With BEEF-vdW, we obtain for Mg2GaAl2InO8 [Cm] a median energy of the optical transitions of 10.50 eV. Calculations on orthorhombic ScNbO4 [Pnc2] with GGA-PBEsol yield a median energy of the optical transitions of 6.561 eV. Calculations on orthorhombic BiGa2AlN4 [Ama2] with BEEF-vdW yield a median energy of the optical transitions of 5.218 eV. Calculations on pyrochlore Lu2Sn2O7 with HSE yield a median energy of the optical transitions of 10.79 eV.